Calculated properties

Ca2CrMoO8 in I-4m2
functional: Hartree-Fock
remark: doubtful: it includes the strain energy of another functional's geometry
enthalpy of mixing ΔH_mix from the I41/amd end members CaCrO4 and CaMoO4: -0.642 meV/atom